{"formula": "Y₂GeI₂", "sg": "R-3m, rhombohedral", "case": "neutral V_I, supercell size: 35 atoms", "xc": "PBE+D3(BJ)", "mean outward displacement of first-shell atoms from the defect site [Å]": 0.138, "maximum host-atom displacement Δr_max [Å]": 0.139}
{"formula": "In6P5As", "sg": "C222", "case": "Ga substituting for In (next to 1 As and 3 P), 1 in 12", "xc": "PBEsol", "remark": "doubtful: it includes the strain energy of another functional's geometry", "energy of substitution [eV]": -0.2}
{"formula": "Ni₂GeSi", "sg": "Pmc2₁, orthorhombic", "xc": "PBEsol", "average volume per atom [Å³/atom]": 12}
{"formula": "CrSi", "sg": "P213", "case": "(001) surface, 4.5 Å film", "xc": "PBEsol", "remark": "doubtful", "surface energy [J/m²]": 2.1}
{"formula": "Al4P3Sb", "sg": "R3m", "case": "(11-20) surface, 8.0 Å film", "xc": "PBEsol", "surface energy [J/m²]": 0.7}
{"formula": "Sn3Ge5", "sg": "P3m1", "case": "neutral Sn vacancy (next to 4 Sn), 32-atom cell, Sn-rich", "xc": "PBEsol", "remark": "doubtful: it includes the strain energy of another functional's geometry", "E_form [eV]": 0.9}
{"formula": "SnGeS₄", "sg": "I4₁/a, tetragonal", "case": "2D sheet, 1-layer-thick film", "xc": "rev-vdW-DF2", "cleaving energy [J/m²]": 0.4}
{"formula": "Zr₃C₂", "sg": "R-3c, rhombohedral", "xc": "vdW-DF-C09", "density of states within about 0.4 eV of the Fermi energy [states/eV per atom]": 0.624}